r2SCAN gives monoclinic InP2O2N3 (Cm) a cell volume per atom of 12.6 Å³/atom. r2SCAN gives Ir11Pt2CdSn12Bi2 (P-3m1) a cell volume per atom of 20.4 Å³/atom. r²SCAN+U gives rhombohedral KMoO2 (R-3m) a cell volume per atom of 13.8 Å³/atom. r2SCAN gives B2 ScAl (Pm-3m) a cell volume per atom of 19.1 Å³/atom. HSE06 gives triclinic ScMoO3 (P-1) a cell volume per atom of 11.6 Å³/atom. r2SCAN predicts that Fe6BAs2 (P-62m) has a cell volume per atom of 11.7 Å³/atom. HSE06+D3 predicts that tetragonal TiZnSb2 (I-42d) has a cell volume per atom of 28.3 Å³/atom. r2SCAN gives orthorhombic LaNiInH2 (Amm2) a cell volume per atom of 14.8 Å³/atom. r2SCAN predicts that monoclinic LiSrCaMg2ScN4 (P21/m) has a cell volume per atom of 13.6 Å³/atom. PBEsol predicts that tetragonal Ba2Sc8Ir5Al3 (I4/mmm) has a cell volume per atom of 21.2 Å³/atom. r²SCAN+rVV10 predicts that Na3Bi4Te8 (P-3m1) has a cell volume per atom of 32.7 Å³/atom. r2SCAN gives CoIr4Zn2SiB2 (P4/mbm) a cell volume per atom of 11.8 Å³/atom. r²SCAN+U predicts that trigonal Y18HfMo5O36 (P-3) has a cell volume per atom of 14.3 Å³/atom. r2SCAN gives orthorhombic MnFe2Al2 (Cmmm) a cell volume per atom of 13.1 Å³/atom. r2SCAN predicts that orthorhombic ordered In0.5Al0.5P (Pmn21) has a cell volume per atom of 22.9 Å³/atom. HSEsol predicts that monoclinic In32Sb2Te15S31 (Cm) has a cell volume per atom of 31.7 Å³/atom.